1. bare monoclinic-phase HfO2 (001) substrate, O atom (bonded to C and Al, and to Hf of the surface) of intact adsorbed AlMe2(OiPr), 0.95 nm⁻² coverage: r2SCAN ΔSCF on r2SCAN+rVV10 geometries (remark: its lab check passed, but had no case like this; the surface is metastable, as it has a lower form; at best metastable, as a reacted form is lower; a bond of the surface opens) core-level O 1s binding energy (from the vacuum level of the adsorbate-free surface, calibrated to one measured line) 537.56 eV, core-level O 1s binding-energy shift (relative to the substrate's own line) 1.51 eV, initial-state part of the O 1s shift (relative to the substrate's own line) 0.81 eV, final-state (screening) part of the O 1s shift (relative to the substrate's own line) 0.70 eV
2. amorphous Al2O3 with 7.2 F per nm², O atom (bonded to H and O, and to Al of the surface) of intact adsorbed H2O2, coverage 0.90 per nm²: r2SCAN ΔSCF on r2SCAN+rVV10 geometries (remark: its lab check passed, but had no case like this; one small patch, and a learned potential made the glass; the surface is metastable, as it has a lower form; a bond of the surface opens; less sure, as electrons probably drifted into a level that the hole pulls down) core-level O 1s binding energy (from the vacuum level of the adsorbate-free surface, calibrated to one measured line) 542.34 eV, core-level O 1s binding-energy shift (relative to the substrate's own line) 4.62 eV, final-state (screening) part of the O 1s shift (relative to the substrate's own line) 1.24 eV
3. hydroxylated monoclinic ZrO2 (-111) facet with 4.5 μ-OH groups per nm², surface O atom (bonded to H and Zr, and to Cl of the adsorbate; 0.9 Å above the adsorbate-free surface's top heavy atom) beside intact adsorbed Cl2, 0.75 nm⁻² coverage: HSE06 ΔSCF on r2SCAN+rVV10 geometries (remark: its lab check passed, but had no case like this; at best metastable, as a reacted form is lower; a bond of the surface opens; less sure, as electrons probably drifted into a level that the hole pulls down) core-level O 1s binding energy (from the vacuum level of the adsorbate-free surface, calibrated to one measured line) 536.52 eV, core-level O 1s binding-energy shift (relative to the substrate's own line) 1.89 eV
4. α-cristobalite SiO2(101) slab with single (Q3) silanols at a coverage of 4.9 nm⁻², O atom (in C2CoNO3; bonded to N; accepting an H bond from O) of the adsorbed product of the step Co(CO)3(NO) → Co(CO)2(NO)* + CO, 0.61 nm⁻² coverage: r2SCAN ΔSCF on r2SCAN+rVV10 geometries (remark: its lab check passed, but had no case like this; the product may have lower forms) core-level O 1s binding energy (from the vacuum level of the adsorbate-free surface, calibrated to one measured line) 538.98 eV, core-level O 1s binding-energy shift (relative to the substrate's own line) 1.01 eV, initial-state part of the O 1s shift (relative to the substrate's own line) 2.18 eV, final-state (screening) part of the O 1s shift (relative to the substrate's own line) -1.17 eV